Calculated properties

formula	space group	case	method	remark	result
ZrTaC2 (100) surface	P4/nmm	t_film = 8.0 Å	r²SCAN+SOC	doubtful: it includes the strain energy of another functional's geometry	γ_surf 3.29 J m⁻²
NbCoAs (010) surface	Pnma	t_film = 3.7 Å	vdW-DF2	-	E_vac − EF 4.59 eV
Mg4Au3Cu (11-20) surface	R-3m	t_film = 9.1 Å	PBEsol	-	γ_surf 0.99 J m⁻²
In3Al2PAs4 (100) surface	Imm2	t_film = 8.3 Å	r²SCAN+D3(BJ)	-	γ_surf 0.82 J m⁻²
FrLiHgSe2 (100) surface	I-4m2	t_film = 8.8 Å	PET-MAD-S 1.6 (machine-learned potential)	-	γ_surf 0.35 J m⁻²
Y4ScAu5	P4/mmm	-	r2SCAN	-	V/N 22.3 Å^3/atom
HfTi2Ga2	P4/mbm	-	SG4	doubtful: it includes the strain energy of another functional's geometry	heat of formation -0.48 eV/atom
BaIn2Ga (010) surface	Amm2	t_film = 7.6 Å	HSE06	-	E_vac − EF 3.52 eV
Zr2SbP (11-20) surface	P63/mmc	t_film = 5.7 Å	PBEsol	-	E_vac − EF 4.11 eV
Ba2Au3Zn4Sn	C222	Zn_Au[0] defect (4-fold site), 30-atom supercell	PBEsol	-	DOS near EF (about ±0.4 eV) 0.491 states/eV per atom
MgIn8Bi6	R-3	V_In[0] defect (11-fold site), 30-atom supercell	BEEF-vdW	-	DOS near EF (about ±0.4 eV) 0.406 states/eV per atom
La2Ti2O7	C2/m	V_Ti[0] defect, 33-site supercell, all Δμ = 0 relative to the elemental phases	r2SCAN	-	ΔEf 13.83 eV
Sc2As	P-62m	C_i[0] defect, Sc-rich limit, 27-atom supercell	r2SCAN	-	ΔEf 0.36 eV
ZrSnS4	P21/m	-	MACE-MPA-0+D3(BJ) (machine-learned potential)	-	heat of formation -1.07 eV/atom
Fe5Pt4Pd (110) surface	P4/mmm	t_film = 5.7 Å	PBEsol	-	calculated band gap 0.00 eV
LiSnBr3	-	V_Li[0] defect in a sheet, 20-atom supercell	r²SCAN+D3(BJ)	doubtful	valence band maximum below the vacuum level 6.00 eV